PBEsol+DMFT gives Ti2Cu3 in I4/mmm a calculated Eg of 0.00 eV.
optB86b-vdW gives Ge2H7N3O2 in No. 2 a calculated Eg of 3.22 eV.
HSE06 predicts that BGa2Mn2Y2 in No. 12 ((100) biaxial strain, ε = -0.5%) has a calculated Eg of 0.00 eV.
SOGGA11 predicts that ordered Mo0.75W0.25O3 in No. 8 ((001) biaxial strain, ε = +3%) has a calculated Eg of 2.27 eV.
r²SCAN+rVV10 predicts that AuCClSe in No. 63 ((010) biaxial strain, ε = -1%) has a calculated Eg of 2.15 eV.
optB88-vdW gives carbon dioxide in No. 136 a calculated Eg of 6.44 eV.
HSE06 gives As2NbSn2Ti in No. 99 a calculated Eg of 0.00 eV.
mBEEF predicts that CuGaMg4 in No. 97 (pressurized to 8 GPa) has a calculated Eg of 0.00 eV.
HSE06 gives As5Cu4Y2 in No. 139 (ε_[110] = -0.8%, uniaxial) a calculated Eg of 0.00 eV.
WC predicts that MnIr2Al3 in P4/mmm has a calculated Eg of 0.00 eV.
HISS gives Ag2Cu9IrNi3 in No. 8 a calculated Eg of 0.00 eV.
HSE06 gives Cr4Se8Ti in No. 164 a calculated Eg of 0.00 eV.